At the HSE06 hybrid DFT level, Pt<sub>2</sub>CsSe<sub>3</sub> in #166 shows a HSE06 BTE lattice thermal conductivity κ<sub>L</sub> in the best-conducting direction at 300 K of 2.75 W/mK. At the HSE06 hybrid DFT level, TiCs<sub>2</sub>Ge<sub>3</sub>O<sub>9</sub> in #176 shows a calculated bandgap of 5.0 eV. According to r2SCAN0, LaYO<sub>4</sub> in #8 (remark: without LO-TO splitting) has a highest optical phonon frequency at Γ of 961 cm⁻¹. According to r2SCAN meta-GGA, In<sub>4</sub>YLi<sub>3</sub> in #42 (spin-orbit: if heavy) has a logarithmic average phonon frequency ω<sub>log</sub> in r2SCAN, including any spin-orbit correction of 8.1 meV, a defect-free London length λ<sub>L</sub> calculated with r2SCAN, including the spin-orbit correction if any of 75 nm, a ξ<sub>0</sub> (clean limit, r2SCAN + any SOC correction) of 269 nm, a r2SCAN pairing gap variation over the Fermi surface, with spin-orbit correction if any of 56 % and a product λ⟨ω²⟩ of EPC constant and mean square phonon frequency in r2SCAN, with any SOC correction of 93 meV². According to r2SCAN meta-GGA, Au<sub>5</sub>Ir<sub>2</sub>Ba<sub>12</sub> in #6 has a V/N of 37 Å³ per atom. At the r2SCAN+rVV10 level, Mg<sub>8</sub>Sc<sub>3</sub> in #166 shows an average interband ε<sub>2</sub> from 800 to 2500 nm of 41.9, a mean absorption cross section per unit volume of a small sphere in water at wavelengths from 700 to 1350 nm of 4.6 μm² per μm³ and a mean absorption cross section per unit volume of a small sphere in water at wavelengths from 400 to 700 nm of 20.7 μm² per μm³. At the r2SCAN meta-GGA level, Sc6Ni2In in Immm shows a V/N of 20 Å³ per atom. At the r2SCAN with independent particles and HSE06's gap level, Ga<sub>2</sub>TeSe<sub>2</sub> in #109 shows a variation of the optical absorption onset with polarisation of 0.05 eV, an electronic contribution to the relative permittivity at the independent-particle level of 6.63, a maximum theoretical power conversion efficiency (PCE) of a solar absorber layer 500 nm thick of 6.5 % and an α(589 nm) of 0.00 per μm. At the r2SCAN meta-GGA level, ZnCu<sub>2</sub>SiTe<sub>4</sub> in #82 shows a K<sub>0</sub> of 56 GPa. At the HSE06 hybrid DFT level, CdAsP in #33 shows a calculated direct band gap of 1.90 eV. At the r2SCAN+rVV10 level, the (10-17) surface of Ga3Se in R-3m shows a work function Φ of 4.4 eV. At the r2SCAN meta-GGA level, Hf3O3N2 in Cmcm shows an electronic part of the relative permittivity at the r²SCAN level of 5.01. At the r2SCAN meta-GGA level, Ni3Ge2 in R-3m shows a K<sub>0</sub> of 163 GPa. According to r2SCAN meta-GGA, Pd<sub>2</sub>Co in #71 has a shear modulus of elasticity of 60 GPa and a Young's modulus of 160 GPa. According to r2SCAN meta-GGA, SrBa<sub>2</sub>B<sub>18</sub> in #123 has a shear modulus of elasticity of 132 GPa and a Young's modulus of 307 GPa. According to r2SCANh, pyrochlore holmium tin oxide (remark: 4f moments left out) has a net magnetization of 0.0 μB per atom.